{"compound": "SiH3(NMe2) adsorbed on fluorinated monoclinic ZrO2(-111), with 18.0 F per nm²", "system": "coverage 0.75 per nm², intact", "method": "r²SCAN+rVV10", "remark": "the surface is metastable, as it has a lower form; a bond of the surface opens", "length of the shortest adsorbate-to-surface N-Zr bond [Å]": 2.49, "largest change in Si–N bond distance upon adsorption [Å]": 0.109, "largest change in C–N bond distance upon adsorption [Å]": 0.046, "largest change in Si–H bond distance upon adsorption [Å]": -0.013}